DFT results

Ni3Si [Pm-3m], neutral Ni vacancy, rich limits set by the pure elements or spontaneous vacancies, ignoring other compounds by DFT (r2SCAN) (remark: not checked against measurements) -> defect formation energy (Ni-rich) 1.57 eV, defect formation energy (Si-rich) 0.99 eV
interstitial O near the interface of amorphous HfO2 on amorphous In2O3, 1.1 Å into the amorphous In2O3 from interface 2, bonded to 2 In + 1 O at charge +2, bonded to 1 Hf + 3 In at charge -2, Fermi level at the VBM of amorphous In2O3, against O2 molecules by DFT (r2SCAN) (remark: one site in one model; includes a wider rearrangement of the stack; not converged with the cell's size; not checked against measurements) -> E^f (q = -2) 2.84 eV